RbInSb4 (C2), temperature: 300 / r2SCAN+rVV10 / lattice thermal conductivity along c at 300 K by the Boltzmann equation in r2SCAN: 0.42 W/(m K)
CMgN3Sc (R3m), temperature: 300 / DFT-r2SCAN / lattice thermal conductivity along c at 300 K by the Boltzmann equation in r2SCAN: 10.69 W/(m K)
Be2Se3Zn (R3m), temperature: 300, grain: 20 / r2SCAN+rVV10 / lattice thermal conductivity along c at 300 K by the Boltzmann equation in r2SCAN: 17.21 W/(m K)
Ba2Sn (Fm-3m), temperature: 300 / r2SCAN+rVV10 / lattice thermal conductivity along c at 300 K by the Boltzmann equation in r2SCAN: 2.60 W/(m K)
ZnInAl2As3Se (Pmm2), temperature: 300 / DFT-r2SCAN / lattice thermal conductivity along c at 300 K by the Boltzmann equation in r2SCAN: 12.28 W/(m K)
As8Ba3CaCe3Th (R-3m), temperature: 300 / r2SCAN+rVV10 / lattice thermal conductivity along c at 300 K by the Boltzmann equation in r2SCAN: 5.31 W/(m K)
Ag2CdP8 (P2_1/c), temperature: 300 / r2SCAN+rVV10 / lattice thermal conductivity along c at 300 K by the Boltzmann equation in r2SCAN: 1.20 W/(m K)
Ga3Al5O12 (P1), temperature: 300 / DFT-r2SCAN / lattice thermal conductivity along c at 300 K by the Boltzmann equation in r2SCAN: 21.37 W/(m K)